First-principles data

| crystal | space group | method | mean energy of a set of vacancies [eV] |
|---|---|---|---|
| hexagonal Si2Y | - | DFT-r2SCAN | 0.05 |
| CuLaRh | Imma, orthorhombic | DFT-r2SCAN | 0.75 |
| Mo3Nb5 | P4/mmm, tetragonal | DFT-r2SCAN | 2.84 |
| AlAuSc | P-62c, hexagonal | DFT-r2SCAN | 1.69 |
| Mg5Pd6Si | Cmmm, orthorhombic | DFT-r2SCAN | 0.97 |
| La2CuSi3 | Fmmm | DFT-r2SCAN | 2.11 |
| Ti2PdAl3 | P63/mmc | DFT-r2SCAN | 2.00 |
| Pd2InAl | Fm-3m | DFT-r2SCAN | 0.20 |